Simulation summary

When the (110) surface of Ba$_{2}$Ir$_{3}$O$_{8}$ [C2/m, no. 12] (16.7 Å slab) is calculated with SG4 (remark: doubtful: it includes the strain energy of another functional's geometry), the E$_{surf}$ is 0.8 J m⁻².

We ran DFT (r2SCAN) on S substituting for F in Sr2CN2F2 [P-3m1] (1 in 8) and found that its net spin magnetization integrated over the cell is 1 μB and its highest spin moment of any atom is 0.470 μB.